Calculated properties

(1 1 0) cubic NaCaP surface in F-43m, slab thickness = 14.2 Å by optB88-vdW => electron affinity 2.8 eV